Simulation summary

| formula | space group | system | functional | remark | result |
|---|---|---|---|---|---|
| 2H-WS₂:Os (P63/mmc, [Os] = 7.7×10²⁰ cm⁻³, 4.17% of W sites) | - | 3D bulk layered phase, charge-neutral ordered dopants, undoped r2SCAN+rVV10 cell, mm2 dopant site, no spin-orbit | LAK on r²SCAN+rVV10 geometries | not checked against measurements; one dopant per cell can't show mixed charge states | number of free carriers per dopant in the host's bands 0.00 |
| RuSi | #221 | vacancy-mediated Hf diffusion, at a Ru lattice site with a paired Ru vacancy, rich limits bounded by the pure elements or by spontaneously forming vacancies, no competing compounds included | PBEsol on r²SCAN geometries | the same calculation in r2SCAN missed its lab check; may not be converged with the cell's size; an upper bound; diffusion in real samples may be far faster | activation energy of diffusion with equilibrium vacancies (Ru-rich) 4.80 eV; activation energy of diffusion with equilibrium vacancies (Si-rich) 3.88 eV |
| monolayer SnSe2 on a polar monolayer of α-In2Se3-type In2Te3 | - | 2×2 on √3×√3 cells, rotated by 30°, the polar layer strained to fit, the polar layer's dipole away from SnSe2, which lies on its sixfold side | rev-vdW-DF2 | not checked against measurements; sensitive to the choice of valence shells | interlayer binding energy 14.04 meV/Å²; interlayer spacing between the facing atomic planes 3.320 Å |
| C diffusion along the coincidence interface of Ru(0001) with Si-terminated 3C-SiC(111) | - | coincidence-site match of 4:3 surface cells, θ = 30°, SiC strain 1.4%, 1.4% | r²SCAN | this method missed its lab check; an idealized interface | energy of the substitutional C above the most stable state of C there 1.24 eV; energy of the interstitial C above the most stable state of C there 0.00 eV |
| the reaction HCHO* → HCO* + H* on Mo(110) precovered with 1.7 PhEt per nm² | - | 1.75 nm² cell, PhEt: ethylbenzene | RPBE//rev-vdW-DF2 | the search may have missed a lower arrangement of the layer | activation barrier from the adsorbed reactant 0.48 eV; reverse activation barrier from the separately adsorbed products 0.94 eV |
| SiO₂ on a 4H-SiC(11-20) substrate | - | O atom (bonded to 1 C at 1.42 Å and 1 Si at 1.68 Å with an angle of 116°; 1.4 Å from the defect's centre; 0.4 Å into the amorphous SiO2 from the interface) at a Si vacancy (charge +1; spin moment 1 μB; 0.7 Å into the 4H-SiC from the interface) in a stack | PBEsol ΔSCF on HSE06 geometries | atoms' shifts narrowly missed their lab check; one small model of the interface; includes a wider rearrangement of the stack; atoms move off their sites | initial-state part of the O 1s shift (relative to the mean line inside the amorphous SiO2 without the defect) 1.49 eV; final-state (screening) part of the O 1s shift (relative to the mean line inside the amorphous SiO2 without the defect) -1.21 eV |
| added bromine atom in amorphous Ti₃₇Al₂₇C₃₆ | - | in one cell, at the most stable site, with nearby atoms Al 2.47, Al 2.76, Ti 2.77, Ti 2.77, Ti 2.87 Å away, without zero-point energy | r²SCAN | not checked against measurements; a site's energy may be too low, if the glass itself settled; a most stable site has a host atom moved to another place, and a lower one may have been missed; a learned potential made the glass | solution energy at the most stable site (per atom, from Br2 gas) 0.09 eV |
| the first transition state in the aqueous cleavage of the Si-O bond of Si(CH3)(OH)2-OSiH3 (a cluster model of a low-k organosilicate) by HF2⁻ | - | no further explicit waters, etchant at 1 mol/L, associative path; at this point: Si-F forms | B3LYP-D4/C-PCM | - | Si-O distance (bond to the leaving group) 1.707 Å; magnitude of the imaginary frequency 111 cm-1; Si-F distance (forming bond) 2.121 Å; angle between the forming bond and the bond to the leaving group 175 degrees |
| ordered Hf₀.₅Zr₀.₅O₂ | #7 | Hᵢ–Ga_Hf pair, polar orthorhombic phase, Hf and Zr in alternate (001) planes, charge +1, spin 1/2, about C1 symmetry, nucleus: Zr with 7 O at 2.04 to 2.28 Å, 2.14 Å from the atom with the most spin | HSE | a lower, rearranged state exists; the isotropic part is numerically unsure by about 3 MHz; the isotropic part lacks core polarization | isotropic ⁹¹Zr hyperfine coupling a 7.55 MHz |
| c-Si | - | Cd_Si, total magnetic moment 3 μB for q = +1 and 2 μB for q = 0 | HISS | the spin is unsure; the carrier changes its orbital on the way; from an extrapolated curve; such barriers missed their lab check, and real ones can be far lower | classical capture barrier from the configuration-coordinate curves (electron capture at charge +1) 1.14 eV; classical capture barrier from the configuration-coordinate curves (hole capture at charge 0) 0.04 eV |
| m-O₂Zr | - | Se_O, O site in a shell of 3 Zr, mean radius 2.09 Å, charge states +4 and +3 with net moments of 0 μB and 1 μB respectively, the +4 state being metastable | r²SCAN | it has rearranged away from the named sites; one charge is never the lowest (negative U); this method missed its lab check | transition level above valence band (+4/+3) 1.19 eV; transition level below conduction band (+4/+3) 2.96 eV |
| O vacancy near the interface of HfO₂ on SiO₂ on Si(110) | - | 0.1 Å into the amorphous HfO2 from interface 2, the first interface of SiO2 with HfO2, total charge +1, reaction: H in the O vacancy → the vacancy + H on a nearby anion | r²SCAN + harmonic transition-state theory | one path at one site in one model; an end point may not be fully relaxed; the path dips below its end; only H's modes are counted; no tunnelling; not checked against measurements | kinetic isotope effect on the reverse rate, hydrogen over deuterium (at 125 °C) 4.1; kinetic isotope effect on the reverse rate, hydrogen over deuterium (at 400 °C) 2.4 |
| amorphous In-Ga-Zn-O (In:Ga:Zn = 1:1:2) | - | O atom (bonded to 2 Ga and 1 Zn; 3.29 Å from the defect) at an O vacancy (charge +2; the missing O was bonded to 1 In, 1 Ga and 1 Zn; nearest metals In at 2.2 Å, Ga at 2.3 Å, Zn at 2.4 Å, Zn at 3.2 Å and Zn at 3.3 Å) | r²SCAN | not checked against measurements; a learned potential made the glass; without the cell's charged background, about 0.2 eV higher per unit of positive charge; with the core hole its sign may differ | initial-state O 1s binding-energy shift (relative to its element's mean in the defect-free film) 0.26 eV; initial-state O 1s binding-energy shift (relative to the same atom without the defect) 0.09 eV |
| C-type O₃Y₂ | - | Cu_Y, charge +1, spin 1/2, on the Y site with 6 O at a mean 2.28 Å, about C1 symmetry, nucleus: Y with 6 O at 2.21 to 2.37 Å, 2.37 Å from the atom with the most spin | DD-PBE0 on HSE06 geometries | hardly checked against measurements for such a metal; the isotropic part lacks core polarization | isotropic ⁸⁹Y hyperfine coupling a 5.03 MHz; axial ⁸⁹Y hyperfine coupling b (A∥ = a + 2b) 0.21 MHz |
| gaseous Sb(NH2)2 | - | name: diamidoantimony | binary-encounter-Bethe (BEB) theory on G0W0 levels//ωB97X-D3(BJ) | not checked against measurements | electron energy at the peak of the ionization cross section 64 eV |
| zinc blende GaN co-doped with 25% Be and 25% Hf on the cation sites | - | relaxed lattice parameters and positions (zero stress), one Ga₂₄Be₁₂Hf₁₂N₄₈ SQS, no configurational averaging | LDA | not checked against measurements | lattice constant a 4.444 Å |
| Ta solute at the Σ13(510)[001] symmetric tilt grain boundary of fcc Cu | - | replacing Cu, 3.07 solute atoms per nm² | r²SCAN | - | shortest Ta-Cu distance 2.67 Å; Bader charge of the Ta solute 1.31 e; expansion normal to the boundary, relative to the clean one 0.02 Å |
| amorphous In-Ga-Zn-O (In:Ga:Zn = 2:1:1) | - | O atom (neighbours Ga at 1.80 Å (which has 4 O), Ga at 1.89 Å (5 O), In at 2.13 Å (6 O); 3.46 Å from the defect) at an O vacancy holding one H (charge +1; as H on metal; the missing O was bonded to 1 In, 2 Ga and 1 Zn; nearest metals Ga at 1.8 Å, Zn at 1.8 Å, In at 2.2 Å, Ga at 2.9 Å and In at 3.7 Å) | r²SCAN | not checked against measurements; a learned potential made the glass; without the cell's charged background, about 0.2 eV higher per unit of positive charge; with the core hole its sign may differ | initial-state O 1s binding-energy shift (relative to its element's mean in the defect-free film) -0.57 eV; initial-state O 1s binding-energy shift (relative to the same atom without the defect) -0.99 eV |
| bilayer of a-Al₂O₃ on top of a-InGa₃Zn₂O₈ | - | added N atom (bonded to 2 O at 1.21 to 1.27 Å and 1 Zn at 2.18 Å; 0.4 Å into the amorphous InGa3Zn2O8 from the interface) at N on O's site with added H (charge +6; 1.6 Å into the amorphous InGa3Zn2O8 from the interface) in a stack | HSE | one small model of the interface; includes a wider rearrangement of the stack; an unsure alignment | intrinsic-atomic-orbital (IAO) charge of N (ground state) 0.27 e |
| rutile TiO2 | P42/mnm | Cr on Ti's site, charge +1, spin 1/2, about C1 symmetry | HSE | - | net spin on all the Cr atoms 1.15 electrons; net spin on all the O atoms -0.19 electrons; net spin on all the Ti atoms 0.04 electrons |
| interstitial F in a-InGaZnO₄ at a reduced density of 4.75 g/cm³ | - | averaged across sites | HSE06 (relaxed in HSE06) + transition-state theory with r²SCAN prefactors | a learned potential made the glass; not checked against measurements; a lower hop is often missed; one hop doesn't show how mobile it is; leaves out hops that are too fast for the theory, which lowers the mean | log10 of the lowest-barrier hop's rate per second (charge -1, F moves to another place, at 100 °C) 0.5; log10 of the lowest-barrier hop's rate per second (charge -1, F moves to another place, at 250 °C) 4.0; log10 of the lowest-barrier hop's rate per second (charge -1, F moves to another place, at 400 °C) 6.0 |
| bare Ru(0001) surface | - | C atom (bonded to H, 2 C and Pt) of intact adsorbed Pt(MeCp)Me3, at a coverage of 0.99/nm² | r²SCAN on r²SCAN+rVV10 geometries | partly dissociated, with a bond stretched by over 18%; at best metastable, as a reacted form is lower | Bader charge of C (ground state) -0.07 e; Bader charge of C (with the core hole, counting its charge) -1.06 e; adsorbate's gain of Bader electrons with the core hole (which overstates the charge transfer) 0.79 |
| gaseous SiBr(NMe2)3 | - | name: bromotris(dimethylamino)silane | binary-encounter-Bethe (BEB) theory on G0W0 levels//ωB97X-D3(BJ) | not checked against measurements | total electron-impact ionization cross section at 70 eV 33.3 Å²; total electron-impact ionization cross section at 100 eV 32.1 Å²; total electron-impact ionization cross section at 200 eV 25.1 Å²; total electron-impact ionization cross section at 500 eV 14.5 Å²; total electron-impact ionization cross section at 1000 eV 8.74 Å² |
| Ge–Si bond oxidation in Ge(SiH₃)(OH)₂-SiH₃ (SiGe cluster model) by aqueous H₂O₂ | - | microsolvated by 6 additional H2O, c(etchant) = 1 mol/L, oxidation in multiple steps | ωB97M-V/SMD//B3LYP-D4 | this method missed its lab check; ωB97M-V's barriers for Ge and SiGe are far above those from measured etch rates | gas-phase electronic part of the Gibbs energy barrier at 25 °C 24.8 kJ/mol; continuum solvation part of the Gibbs energy barrier at 25 °C -6.7 kJ/mol; zero-point part of the Gibbs energy barrier at 25 °C 6.5 kJ/mol; thermal enthalpy part of the Gibbs energy barrier at 25 °C -2.4 kJ/mol |